According to LAK ΔSCF on r2SCAN geometries, an O atom (neighbours Zn at 1.90 Å (which has 4 O), Zn at 1.94 Å (4 O), Zn at 1.98 Å (4 O), Zn at 2.25 Å (5 O); 2.56 Å from the defect) at interstitial H (charge -1; as H on metal; nearest metals In at 1.8 Å, Zn at 2.5 Å, Zn at 2.6 Å, Zn at 2.7 Å and Zn at 3.2 Å) in a-In-Zn-O (cation ratio In:Zn = 1:3) (remark: not checked against measurements; a learned potential made the glass; usually not the lowest form at this charge; without the cell's charged background, about 0.2 eV higher per unit of positive charge) has a core-level O 1s binding-energy shift (relative to its element's mean in the defect-free film) of -0.72 eV. According to r2SCAN ΔSCF, an O atom (neighbours Ga at 1.85 Å (which has 4 O), Ga at 1.90 Å (4 O), Zn at 1.94 Å (4 O); 2.88 Å from the defect) at an O vacancy (charge +2; the missing O was bonded to 1 Ga and 3 Zn; nearest metals Zn at 2.1 Å, Ga at 2.3 Å, Zn at 2.5 Å, Zn at 2.7 Å and Zn at 2.9 Å) in a-Ga-Zn-O (cation ratio Ga:Zn = 1:2) (remark: not checked against measurements; a learned potential made the glass; includes a lasting rearrangement of the glass; without the cell's charged background, about 0.2 eV higher per unit of positive charge) has a core-level O 1s binding-energy shift (relative to its element's mean in the defect-free film) of 0.83 eV. According to HSE06 ΔSCF on r2SCAN geometries, an O atom (neighbours Ga at 1.86 Å (which has 4 O), In at 2.11 Å (5 O), In at 2.11 Å (6 O); 2.78 Å from the defect) at an O vacancy (charge +2; the missing O was bonded to 3 In and 1 Ga; nearest metals In at 2.4 Å, Ga at 2.5 Å, In at 2.5 Å, In at 2.6 Å and Ga at 3.3 Å) in a-In-Ga-O (cation ratio In:Ga = 2:1) (remark: not checked against measurements; a learned potential made the glass; includes a lasting rearrangement of the glass; without the cell's charged background, about 0.2 eV higher per unit of positive charge) has a core-level O 1s binding-energy shift (relative to its element's mean in the defect-free film) of 0.49 eV. At the r2SCAN ΔSCF on HSE06 geometries level, an O atom (bonded to 2 Si at 1.60 to 1.70 Å with an angle of 155°; 3.1 Å from the defect's centre; 1.0 Å into the amorphous SiO2 from the interface at the Si face (0001) of 4H-SiC) at an O vacancy with added F (charge -1; 0.8 Å into the amorphous SiO2 from the interface at the Si face (0001) of 4H-SiC) in a stack of SiO2 on the polar faces of 4H-SiC (remark: atoms' shifts narrowly missed their lab check; one small model of the interface; the passivant doesn't stay bonded at the defect) shows a core-level O 1s binding-energy shift (relative to the same atom without the defect) of -1.22 eV. According to PBEsol ΔSCF on r2SCAN+rVV10 geometries, an O atom (in C4H13N2O3Si; bonded to O and C) of the adsorbed product of the step O-SiH(NMe2)2* + O3 → O-SiH(NMe2)(NMeCH2-OOOH)* (earlier: SiH(NMe2)3 binds at O-H and loses NMe2 as HNMe2) on α-cristobalite SiO2(101) with 4.9 single silanols per nm² (coverage 0.61 per nm²) (remark: not checked against measurements; the product may have lower forms; less sure, as electrons probably drifted into a level that the hole pulls down) has a core-level O 1s binding-energy shift (relative to O bonded to O in gaseous O3) of -2.87 eV. According to r2SCAN ΔSCF, an O atom (of a hydroxyl; neighbours Zn at 1.94 Å (which has 5 O), In at 2.19 Å (4 O), Ga at 2.32 Å (5 O); H at 0.988 Å; 0.99 Å from the defect) at interstitial H (charge -1; as a hydroxyl; nearest metals Zn at 2.4 Å, Zn at 2.4 Å, Ga at 2.6 Å, In at 2.7 Å and Ga at 3.0 Å) in amorphous multicomponent oxide with In, Ga and Zn cations in a mole ratio of 1:3:6 (remark: a learned potential made the glass; metals trap two of the electrons, and in HSE06 such forms are almost never as stable as charge +1; includes a lasting rearrangement of the glass; without the cell's charged background, about 0.2 eV higher per unit of positive charge) has a core-level O 1s binding-energy shift (relative to its element's mean in the defect-free film) of 0.36 eV. At the HSE06 ΔSCF on r2SCAN geometries level, an O atom (of a hydroxyl; neighbours Zn at 2.09 Å (which has 5 O), In at 2.15 Å (5 O), In at 2.16 Å (5 O); H at 0.995 Å; 0.99 Å from the defect) at interstitial H (charge -1; as a hydroxyl; nearest metals Zn at 2.2 Å, Zn at 2.5 Å, Zn at 2.6 Å, In at 2.8 Å and In at 2.9 Å) in a-In-Zn-O (cation ratio In:Zn = 1:2) (remark: a learned potential made the glass; it may ionize in a larger cell; metals trap two of the electrons, and in HSE06 such forms are almost never as stable as charge +1; without the cell's charged background, about 0.2 eV higher per unit of positive charge) shows a core-level O 1s binding-energy shift (relative to its element's mean in the defect-free film) of 0.97 eV. According to HSE06 ΔSCF on r2SCAN geometries, an O atom (neighbours Ga at 1.85 Å (which has 4 O), Zn at 1.99 Å (4 O), In at 2.17 Å (6 O), In at 2.43 Å (4 O); 3.06 Å from the defect) at an O vacancy holding two H (charge 0; as two H on metals; the missing O was bonded to 3 In and 1 Ga; nearest metals Ga at 1.8 Å, In at 2.3 Å, In at 2.4 Å, In at 2.5 Å and In at 3.6 Å) in amorphous multicomponent oxide with In, Ga and Zn cations in a mole ratio of 10:1:1 (remark: not checked against measurements; a learned potential made the glass; includes a lasting rearrangement of the glass) has a core-level O 1s binding-energy shift (relative to its element's mean in the defect-free film) of 0.21 eV.